{"compound": "tetragonal MoRh₄", "space_group": "I4/m", "method": "r2SCAN meta-GGA", "lightness (L*)": 89, "CIE 1976 a* coordinate": 0.00, "CIE b*": 0.00, "CIELAB chroma": 0.00}